Crystal	Symmetry	System	Functional	Tensile surface stress averaged over directions [N/m]
(10-1)-oriented calcium diantimonide surface	No. 11	Ca-terminated, with Sb beneath	r²SCAN+rVV10	0.9
(010)-oriented Y7Ru2Te2 surface	No. 44	terminated by half a layer of YTe2, with Y beneath	r2SCAN	0.2
SrCa2LaTe4	P2/m	(111) surface, ending in SrCa2LaTe4 over SrCa2LaTe4	r²SCAN+rVV10	0.8
Ti5Ge	Cmmm	(110) surface, ending in half a plane of Ge over Ti	r2SCAN	1.7
(011)-oriented Sc3Se2S surface	No. 71	terminated by half a layer of Sc, with Se beneath	r2SCAN	1.4
(001)-oriented ordered Hf0.5Ti0.5O2 surface	No. 2	O-terminated, with O and Hf beneath	r2SCAN	1.7
(221)-oriented Ti8C2N3 surface	No. 12	Ti8C2N3-terminated, with Ti8C2N3 beneath	r2SCAN	2.6
(010)-oriented Y3Rh2Si3 surface	No. 63	terminated by 2 Y, with 2 Si beneath	r2SCAN	1.8